Simulation summary

With PBEsol on HSE06 geometries, we obtain for Mg on Si's site next to Si on N's site in β-Si3N4 (P63/m) (charge 0, spin 1/2, on the N site with 3 Si at a mean 1.73 Å, about Cs symmetry, nucleus: Si with 3 N at 1.74 to 1.77 Å and 1 Mg at 2.45 Å, 3.11 Å from the atom with the most spin) (remark: the isotropic part lacks core polarization) a ²⁹Si a$_{iso}$ of -502 MHz and a silicon-29 dipolar hyperfine coupling constant (A∥ − A$_{iso}$)/2 of -31.0 MHz.
With HSE06 hybrid DFT, we obtain for the bismuth-vacancy pair ($\mathrm{Bi_{Si}}$–$\mathrm{V_{Si}}$) in Si (charge 0, spin 1/2, about Cs symmetry, nucleus: Si with 3 Si at 2.34 to 2.35 Å and 1 Bi at 2.71 Å, 4.52 Å from the atom with the most spin, mean of 2 alike) (remark: the ground state is unsure; may be spin-contaminated; the isotropic part lacks core polarization) a ²⁹Si a$_{iso}$ of -45.0 MHz and a silicon-29 dipolar hyperfine coupling constant (A∥ − A$_{iso}$)/2 of -11.1 MHz.
Calculations on the silicon-oxygen pair ($\mathrm{Si_{C}}$–$\mathrm{O_{i}}$) in 4H-SiC (4H polytype, charge -1, spin 1/2, on the hexagonal site of C, about Cs symmetry, nucleus: Si with 1 O at 1.82 Å, 3 C at 1.89 to 1.90 Å and 1 Si at 2.24 Å, 2.24 Å from the atom with the most spin) with PBEsol on HSE06 geometries (remark: this charge is never the stable one; the isotropic part lacks core polarization) yield a ²⁹Si a$_{iso}$ of -47.8 MHz and a silicon-29 dipolar hyperfine coupling constant (A∥ − A$_{iso}$)/2 of -18.5 MHz.